Calculated properties

PBEsol run on hafnium sulfide (Hf₂S) (space group P6₃/mmc), r2SCAN structure finished: areal ballistic conductance for transport normal to the (0001) plane = 0.278 ×10¹⁵ S/m², areal ballistic conductance for transport normal to the (10-10) plane = 0.327 ×10¹⁵ S/m², areal ballistic conductance for transport normal to the (11-20) plane = 0.330 ×10¹⁵ S/m², areal ballistic conductance for transport normal to the (10-11) plane = 0.330 ×10¹⁵ S/m²
r2SCAN+rVV10 run on ClF3 adsorbed on bare Si(100), with buckled dimers (p(2×2)), coverage 0.85 per nm², reacted: split into Cl (on Si) and 3 × F (on Si), 3 Cl-F bonds opened finished: net Bader charge of the original adsorbate species = -3.39 e, adsorption-induced vacuum level shift = 0.55 eV
r2SCAN+rVV10 run on amorphous HfO2 with 6.7 OH per nm², N atom (bonded to 2 C and Si) of intact adsorbed SiMe2(NMe2)2, coverage 0.84 per nm² (remark: one small patch, and a learned potential made the glass) finished: internuclear distance of the nitrogen-carbon bond = 1.45 angstrom, internuclear distance of the nitrogen-silicon bond = 1.71 angstrom, height z (z = 0 at the top heavy atom of the adsorbate-free surface) = 1.2 angstrom
a collision-limit estimate on CCSD(T)//PBE0-D3(BJ) run on gas-phase reaction CuCp(PF3) → CuCp + PF3 (remark: not checked against measurements) finished: upper-bound log10 k(p→∞) at 200 °C, with k in s⁻¹ = -2.5, upper-bound log10 k(p→∞) at 300 °C, with k in s⁻¹ = 1.3, upper-bound log10 k(p→∞) at 400 °C, with k in s⁻¹ = 3.9
ωB97M-V//ωB97X-D3(BJ) run on the gas-phase dissociation InO⁻ → In + O⁻ (remark: not checked against measurements) finished: D(0 K) = 3.98 eV
PBEsol run on interstitial H at the Si-terminated CoSi₂(111)/N-terminated WC-type TaN(0001) coincidence interface, one solute atom per 0.86 nm², matched at 7:12 surface cells, rotated by 10.9°, TaN strained by -2.2% and -2.2% (remark: the same calculation in r2SCAN missed its lab check; an idealized interface, with no sites tried inside the TaN; a lower structure may exist; the clean interface may be only metastable; the conductor would break within itself first; the fracture surfaces are metastable) finished: Rice-Wang change in work of separation per solute atom, solute on the CoSi₂ fracture surface (negative if embrittling) = -0.51 eV
r2SCAN run on amorphous InGaZnO4 (cooled at 270 K/ps), O atom (bonded to 1 In, 1 Ga and 2 Zn; 3.13 Å from the defect) at an O vacancy (charge +2; the missing O was bonded to 3 In and 1 Zn; nearest metals In at 1.8 Å, Zn at 2.2 Å, In at 2.4 Å, In at 2.6 Å and Zn at 3.3 Å) (remark: not checked against measurements; a learned potential made the glass; includes a lasting rearrangement of the glass; without the cell's charged background, about 0.2 eV higher per unit of positive charge; with the core hole its sign may differ) finished: initial-state O 1s core-level binding energy shift relative to the O average in the defect-free film = 0.19 eV, initial-state contribution to the O 1s binding energy shift, referenced to the same atom with no defect present = 0.15 eV
r2SCAN + spin-orbit coupling run on Y₃Ni₄B₄C₃ (space group I4/mmm), r2SCAN structure finished: areal ballistic conductance for transport normal to the (001) plane = 0.278 ×10¹⁵ S/m², areal ballistic conductance for transport normal to the (100) plane = 0.382 ×10¹⁵ S/m², areal ballistic conductance for transport normal to the (110) plane = 0.417 ×10¹⁵ S/m², areal ballistic conductance for transport normal to the (101) plane = 0.381 ×10¹⁵ S/m², areal ballistic conductance for transport normal to the (111) plane = 0.416 ×10¹⁵ S/m²
transition-state theory on optB88-vdW//r2SCAN+rVV10 run on TiN(100) (clean surface), reaction HBpin → B(pin)* + H* (HBpin = pinacolborane), 1.16 nm² cell, gas at 10 Pa (remark: r2SCAN+rVV10 missed its lab check on sticking probabilities; the product can fall back, so it assumes a further step that takes 1 s; with estimated vibrations) finished: log₁₀ of the net reaction rate per surface site (s⁻¹) at 150 °C, side reactions ignored = -8.3, log₁₀ of the net reaction rate per surface site (s⁻¹) at 250 °C, side reactions ignored = -6.6, log₁₀ of the net reaction rate per surface site (s⁻¹) at 350 °C, side reactions ignored = -7.0, log₁₀ of the net reaction rate per surface site (s⁻¹) at 450 °C, side reactions ignored = -7.8
ωB97M-V/SMD//B3LYP-D4 run on Ga-Sb bond breaking by H₃PO₄(aq) in GaSb modeled as a Ga(OH)₂(H₂O)-SbH₂ cluster, 3 further explicit waters, etchant at 1 mol/L, a path on which the metal first binds the new group (remark: this method missed its lab check; the change with temperature is unreliable; the metal has fewer neighbors than in many solids, so may react far more easily than its film; the metal may hold too few waters; ωB97M-V's barriers on metals are below measured ones) finished: Gibbs free energy of activation ΔG‡ at 80 °C for the greatest climb from the reactants or any previously reached minimum = 92.2 kJ/mol, log10 k (Eyring, per bond, k in s⁻¹, 80 °C, 1 M etchant) = -0.8, Gibbs free energy of activation ΔG‡ at 160 °C for the greatest climb from the reactants or any previously reached minimum = 94.6 kJ/mol, log10 k (Eyring, per bond, k in s⁻¹, 160 °C, 1 M etchant) = 1.6
PBE0-D3(BJ)//ωB97X-D3(BJ) run on the gas-phase dissociative ionization e⁻ + AsCl2(SMe) → AsCl2 + SMe⁺ + 2 e⁻ (remark: not checked against measurements) finished: minimum energy thermochemically required for the reaction at 0 K = 11.59 eV
r2SCAN+rVV10 run on La–Al co-doped polar o-phase HfO₂ (Pca2_1) with La on 3.12% and Al on 3.12% of cation sites, compensated by vacancies on 1.56% of O sites, stress-free, one quasi-random Hf30LaAlO63 cell, single domain, axis 1 the long one and 3 along the polarization as counted from fluorite (remark: not checked against measurements) finished: 33 component of the piezoelectric strain tensor d = -3.0 pm/V, 31 component of the piezoelectric strain tensor d = -2.0 pm/V, 32 component of the piezoelectric strain tensor d = -2.6 pm/V, 15 component of the piezoelectric strain tensor d = -2.4 pm/V, 24 component of the piezoelectric strain tensor d = 5.1 pm/V, d33,f of a substrate-clamped film along the c axis = -4.40 pm/V
transition-state theory on rev-vdW-DF2//r2SCAN+rVV10 run on Si(001)-(2×1), otherwise clean, 1 subsurface Ge atom under the site, reaction SiH2Cl* → SiH2* + Cl* (decomposition of an adsorbed fragment; the group's Cl moves to a surface Si atom that is three or more bonds from its site, and its Si atom bonds to a surface Si atom that is two bonds from its site) at the two atoms of one dimer (Si-SiH2Cl and Si-Cl), 2.36 nm² cell (remark: r2SCAN+rVV10 missed its lab check on barriers; a state with two lone dangling bonds may have a lower, spin-polarized form) finished: log10 of the rate constant in s⁻¹ at 400 °C = 7.9, log10 of the rate constant in s⁻¹ at 600 °C = 8.8, log10 of the rate constant in s⁻¹ at 800 °C = 9.4, log10 of the rate constant in s⁻¹ at 1000 °C = 9.7
HSE06 on r2SCAN+rVV10 geometries run on Y–Ce co-doped polar o-phase ZrO₂ (Pca2_1) with Y on 6.25% and Ce on 3.12% of cation sites, compensated by vacancies on 1.56% of O sites, stress-free, one quasi-random Zr29Y2CeO63 cell (remark: not checked against measurements) finished: theoretical E_gap (counting any defect levels) = 3.58 eV
r2SCAN + Boltzmann transport with a constant mean free path run on scandium ruthenium silicide (ScRuSi) (space group Pnma), r2SCAN structure, axes b < a < c (remark: not checked against measurements) finished: transverse orbital magnetoresistance ratio averaged over three axes for field times mean free path of 100 T nm = 1.4 %, transverse orbital magnetoresistance ratio averaged over three axes for field times mean free path of 1000 T nm = 41 %, relative resistivity change from orbital motion in a longitudinal magnetic field, averaged over three axes at Bℓ = 100 T nm = 0.81 %, relative resistivity change from orbital motion in a longitudinal magnetic field, averaged over three axes at Bℓ = 1000 T nm = 19 %
CCSD(T)//ωB97X-D3(BJ) run on the gas-phase ion-pair formation e⁻ + HfCl(OH) → HfCl⁺ + OH⁻ + e⁻ (remark: not checked against measurements; the spin-orbit correction may lower a closed shell slightly too much) finished: minimum energy thermochemically required for the reaction at 0 K = 11.11 eV